## the aqueous cleavage of the Si-C bond of Si(OH)3-CH2F (a cluster model of a low-k film, as made or after a plasma) by acid hydrolysis with H3O⁺, 3 further explicit waters, etchant at 1 mol/L, an alternative to the lowest path found, associative path
ωB97M-V/C-PCM//B3LYP-D4 results
remark: this method missed its lab check; probably too high, as the hydronium must stay beside the bond
activation free energy at 25 °C (largest rise from the reactants or any earlier minimum): 200.1 kJ mol⁻¹

## Hf-O bond-breaking reaction in wet etching of Hf silicate by aqueous HF (cluster model HfF3-OSi(OH)3), pathway with the entering group first bound to the metal, at 1 M etchant with 3 more explicit waters
ωB97M-V/SMD//B3LYP-D4 results
remark: this method missed its lab check; the metal has fewer neighbors than in many solids, so may react far more easily than its film; the metal may hold too few waters; ωB97M-V's barriers on metals are below measured ones; forms with a further bridge, which can be much lower, were left out
activation free energy at 25 °C (largest rise from the reactants or any earlier minimum): 31.1 kJ mol⁻¹
per-bond log10 TST rate (rate in s⁻¹) for 1 M etchant at T = 25 °C: 7.3